Computed values

A15 Nb3Ir, -0.5% biaxial strain in the (001) plane by DFT-PBEsol (remark: without LO-TO splitting) -> highest zone-center phonon frequency 297 cm⁻¹
IrN2 (P21/c, monoclinic), +2.4% biaxial strain in the (010) plane by DFT (r2SCAN) (remark: without LO-TO splitting) -> highest zone-center phonon frequency 830 cm⁻¹
BeCu2SnSe4 (I-42m, tetragonal), on the lattice of BeCu2SnS4 by DFT (r2SCAN) (remark: without LO-TO splitting) -> highest zone-center phonon frequency 658 cm⁻¹
RbScO2 (P63/mmc, hexagonal), +2% uniaxial strain along [1-100] by DFT-PBEsol (remark: without LO-TO splitting) -> highest zone-center phonon frequency 576 cm⁻¹